a-SiO2 slab with 4.1 surface OH per nm², reaction [CH3O3S]* + MoO2Cl2 → Cl* + [CH3O3S]MoO2Cl at a full inhibitor layer of methanesulfonic acid (bound by MeSO3H + OH* → CH3SO3* + H2O; 3.4 per nm²), less one molecule per cell,, 1.45 nm² supercell, gas pressure 10 Pa; transition-state theory on r²SCAN+rVV10 (remark: not checked against measurements; one patch of a glass that a learned potential made; the slab has a lower form; with estimated vibrations); log10 of net reaction events per site per second at 250 °C, disregarding competing reactions: -8.9; log10 of net reaction events per site per second at 400 °C, disregarding competing reactions: -7.1; log10 of net reaction events per site per second at 550 °C, disregarding competing reactions: -6.0
a-Ta2O5 slab with 4.7 surface OH per nm², reaction C3H9OSi* + H2 → C3H10OSi + H* at a full inhibitor layer of (dimethylamino)trimethylsilane (bound by SiMe3(NMe2) + H* → SiC3H9* + C2H7N; 3.9 per nm²), 1.27 nm² supercell, gas pressure 10 Pa; transition-state theory on optB88-vdW//r²SCAN+rVV10 (remark: r2SCAN+rVV10 missed its lab check on layers' densities and losses; one patch of a glass that a learned potential made; the loss may only thin the layer; the slab has a lower form); log10 of net reaction events per site per second at 150 °C, disregarding competing reactions: -18.2; log10 of net reaction events per site per second at 250 °C, disregarding competing reactions: -14.0; log10 of net reaction events per site per second at 350 °C, disregarding competing reactions: -11.3; log10 of net reaction events per site per second at 450 °C, disregarding competing reactions: -9.4
pristine Cu(111), reaction C2F3O2* → CF3* + CO2 at a full inhibitor layer of CF3COOH (bound by CF3COOH → C2O2F3* + ½ H2; 6.1 per nm²), 1.48 nm² surface unit cell; transition-state theory on optB88-vdW//r²SCAN+rVV10 (remark: r2SCAN+rVV10 missed its lab check on layers' densities and losses; faster ways of decomposing weren't searched; other bonds change too; with estimated vibrations); log10 of net reaction events per site per second at 150 °C, disregarding competing reactions: -18.4; log10 of net reaction events per site per second at 250 °C, disregarding competing reactions: -12.4; log10 of net reaction events per site per second at 350 °C, disregarding competing reactions: -8.3; log10 of net reaction events per site per second at 450 °C, disregarding competing reactions: -5.3
amorphous Si3N4 with surface densities of 4.3 NH2 and 4.3 NH per nm², reaction N-H* + Ru(EtCp)2 → N-Ru(EtCp)* + EtCpH (Ru(EtCp)2 = bis(ethylcyclopentadienyl)ruthenium) at a full inhibitor layer of trichloro(propyl)silane (bound by Si(nPr)Cl3 + H* → SiC3H7Cl2* + HCl; 2.6 per nm²), less one molecule per cell,, 1.16 nm² supercell, gas pressure 10 Pa; transition-state theory on r²SCAN+rVV10 (remark: not checked against measurements; its edge-sharing tetrahedra may be unusually reactive; one patch of a glass that a learned potential made; the slab has a lower form; with estimated vibrations); log10 of net reaction events per site per second at 150 °C, disregarding competing reactions: -36.0; log10 of net reaction events per site per second at 250 °C, disregarding competing reactions: -29.4; log10 of net reaction events per site per second at 350 °C, disregarding competing reactions: -24.9
pristine Mo(110), reaction OctPO3H2 → C8H18O3P* + H* (by O-H scission; OctPO3H2 = octylphosphonic acid), 1.54 nm² supercell, gas pressure 10 Pa; transition-state theory on optB88-vdW//r²SCAN+rVV10 (remark: r2SCAN+rVV10 missed its lab check on sticking probabilities; crowded by its periodic images); log10 of net reaction events per site per second at 150 °C, disregarding competing reactions: 4.3; log10 of net reaction events per site per second at 250 °C, disregarding competing reactions: 4.2; log10 of net reaction events per site per second at 350 °C, disregarding competing reactions: 4.2; log10 of net reaction events per site per second at 450 °C, disregarding competing reactions: 4.1
hydroxylated m-ZrO2(-111) with 4.5 bridging OH/nm², reaction HfCl4 → HfCl3* + Cl*, 1.33 nm² supercell, gas pressure 10 Pa; transition-state theory on rev-vdW-DF2//r²SCAN+rVV10 (remark: this method missed its lab check on sticking probabilities; an unconfirmed saddle; includes a rearrangement of the surface; the product can fall back, so it assumes a further step that takes 1 s; the product is barely a minimum; the saddle may be that of another motion; with estimated vibrations); log10 of net reaction events per site per second at 150 °C, disregarding competing reactions: -15.2; log10 of net reaction events per site per second at 250 °C, disregarding competing reactions: -12.3; log10 of net reaction events per site per second at 350 °C, disregarding competing reactions: -10.3; log10 of net reaction events per site per second at 450 °C, disregarding competing reactions: -8.8
a-HfO2 slab with 6.7 surface OH per nm², reaction O-[C4H12NSi]* + MoCl5 → O-MoCl4* + [C4H12NSi]Cl at a full inhibitor layer of bis(dimethylamino)dimethylsilane (bound by SiMe2(NMe2)2 + H* → SiC4H12N* + C2H7N; 1.7 per nm²), 1.19 nm² supercell, gas pressure 10 Pa; transition-state theory on HSE06-D3(BJ)//r²SCAN+rVV10 (remark: not checked against measurements; an unconfirmed saddle; its electronic state is in doubt; one patch of a glass that a learned potential made; other bonds change too; with estimated vibrations); log10 of net reaction events per site per second at 250 °C, disregarding competing reactions: 1.7; log10 of net reaction events per site per second at 400 °C, disregarding competing reactions: 0.9; log10 of net reaction events per site per second at 550 °C, disregarding competing reactions: 0.5
pristine Ru(0001), reaction [C2H3O2]* + Ru(C6H6)(chd) → [C2H3O2]Ru(C6H6)* + chd (Ru(C6H6)(chd) = (benzene)(1,3-cyclohexadiene)ruthenium) at a full inhibitor layer of acetic acid (bound by AcOH → C2H3O2* + ½ H2; 7.6 per nm²), less one molecule per cell,, 1.57 nm² supercell, gas pressure 10 Pa; transition-state theory on rev-vdW-DF2//r²SCAN+rVV10 (remark: not checked against measurements; from a constrained structure, not a true saddle; with estimated vibrations); log10 of net reaction events per site per second at 150 °C, disregarding competing reactions: -30.1; log10 of net reaction events per site per second at 250 °C, disregarding competing reactions: -24.5; log10 of net reaction events per site per second at 350 °C, disregarding competing reactions: -20.7
pristine W(110), reaction MeSH → SMe* + H* (by S-H scission; MeSH = methanethiol), 1.13 nm² supercell, gas pressure 10 Pa; transition-state theory on r²SCAN+rVV10 (remark: this method missed its lab check on sticking probabilities; an upper limit; no saddle was found); log10 of net reaction events per site per second at 150 °C, disregarding competing reactions: 4.6; log10 of net reaction events per site per second at 250 °C, disregarding competing reactions: 4.5; log10 of net reaction events per site per second at 350 °C, disregarding competing reactions: 4.5; log10 of net reaction events per site per second at 450 °C, disregarding competing reactions: 4.5
clean C54-TiSi2(001) surface, reaction MoO2Cl2 → MoO2Cl* + Cl* at a full inhibitor layer of (dimethylamino)trimethylsilane (bound by SiMe3(NMe2) → SiC3H9* + C2H6N*; 1.3 per nm²), less one molecule per cell,, 1.57 nm² supercell, gas pressure 10 Pa; transition-state theory on rev-vdW-DF2//r²SCAN+rVV10 (remark: not checked against measurements; its electronic state is in doubt; the product can fall back, so it assumes a further step that takes 1 s; the slab has a lower form; with estimated vibrations); log10 of net reaction events per site per second at 250 °C, disregarding competing reactions: -3.1; log10 of net reaction events per site per second at 400 °C, disregarding competing reactions: -2.4; log10 of net reaction events per site per second at 550 °C, disregarding competing reactions: -1.9
amorphous Al2O3 with 7.2 OH per nm², reaction O-H* + Mo(NMe2)4 → O-Mo(NMe2)3* + HNMe2 (Mo(NMe2)4 = tetrakis(dimethylamido)molybdenum) at a full inhibitor layer of (dimethylamino)trimethylsilane (bound by SiMe3(NMe2) + H* → SiC3H9* + C2H7N; 2.7 per nm²), 1.11 nm² cell, gas at 10 Pa; transition-state theory on r²SCAN+rVV10 (remark: not checked against measurements; one patch of a glass that a learned potential made; the slab has a lower form; with estimated vibrations); log10 of net reaction events per site per second at 150 °C, disregarding competing reactions: -25.0; log10 of net reaction events per site per second at 250 °C, disregarding competing reactions: -21.3; log10 of net reaction events per site per second at 350 °C, disregarding competing reactions: -18.7
Co native oxide surface model: wurtzite CoO(0001), 5.7 OH/nm², all bridging, reaction O-H* + HfCp(OMe)3 → O-Hf(C5H5)(OMe)2* + MeOH (HfCp(OMe)3 = (cyclopentadienyl)trimethoxohafnium), 1.40 nm² supercell, gas pressure 10 Pa; transition-state theory on HSE06-D3(BJ)//r²SCAN+rVV10 (remark: r2SCAN+rVV10 missed its lab check on sticking probabilities; includes a rearrangement of the surface); log10 of net reaction events per site per second at 150 °C, disregarding competing reactions: 4.1; log10 of net reaction events per site per second at 250 °C, disregarding competing reactions: 4.1; log10 of net reaction events per site per second at 350 °C, disregarding competing reactions: 4.1; log10 of net reaction events per site per second at 450 °C, disregarding competing reactions: 4.0